Calculated properties

compound; method; remark; E_diss at 0 K [eV]
cleavage of an isolated Te(SiH3)⁺ ion into SiH3⁺ and a neutral tellurium atom; ωB97M-V//ωB97X-D3(BJ); not checked against measurements; 2.13
the gas-phase dissociation Ti(vinyl)(OMe)3⁺ → Ti(vinyl)(OMe)2 + OCH3⁺ (rearranged); ωB97M-V//ωB97X-D3(BJ); not checked against measurements; 3.18